DFT results

zircon-type ZrSiO4, H–Al complex (H_i–Al_Si), charge +1, spin 1/2, about C1 symmetry, nucleus: O with 1 Si at 1.64 Å and 2 Zr at 2.19 to 2.32 Å, 2.79 Å from the atom with the most spin / r2SCAN on HSE06 geometries / quadrupole coupling eQVzz/h of ¹⁷O -2.12 MHz / net spin on the atom (in its Voronoi cell) 0.033 electrons